DFT results

| crystal | symmetry | system | method | remark | result |
|---|---|---|---|---|---|
| TlCsF₂ | Amm2 | lattice fixed to that of RbTlF₂ | HSE06 | - | theoretical E_gap 4.14 eV |
| AgGaSeSO8 | C2/m | C2/m order with 100% unlike pairs | GGA-PBEsol | - | average electron effective mass 0.51 m_0 |
| Sc2Pt6B | Fm-3m | - | GGA-PBEsol | - | E_f -0.96 eV per atom |
| AlScLu₂O₆ | C2/m | uniaxial strain ε = +3% along [010] | r²SCAN | - | volume per atom 11.2 Å^3/atom |
| ZnAu₅Ag₄ | P2/m | - | MGGAC | - | D(E) averaged from about 0.2 eV below to about 0.2 eV above EF 0.264 states/eV per atom |
| NbB₄ | Immm | - | HISS | - | bulk modulus B0 268 GPa |
| Zn₂SnCdTe₄ | I4̄ | (001)-plane biaxial strain: +0.75% | LMBJ | - | theoretical E_gap 0.99 eV |
| Al₂CoRh₂FeMn₂ | P4̄m2 | - | GGA-PBEsol | without LO-TO splitting | maximum zone-center phonon frequency (no LO-TO splitting) 355 cm-1 |